At the DFT-r2SCAN level, La4Pb3GeO4 [I4mm, no. 107] shows a bulk modulus of 63 GPa.